Simulation summary

| compound | symmetry | case | method | remark | ΔE vs. the undeformed cell [meV per atom] |
|---|---|---|---|---|---|
| Ir₆LiAl₅ | Cmmm | +1.5% uniaxial deformation along [001] | r2SCAN | doubtful | 2.990 |